Computed values

- InAl₂GaO₆ in Cm, no. 8: PBE0@PBE calculated bandgap energy 5.11 eV
- ZrSnS₄ in P2/m, no. 10, isolated sheet, 3 layers: r²SCANh calculated bandgap energy 0.99 eV
- SnSi3 in P2/m: HSE06@PBE calculated bandgap energy 0.70 eV
- titanium dihydride (TiH₂), slab cut parallel to the (101) plane, about 8 Å thick: revPBE calculated bandgap energy 0.00 eV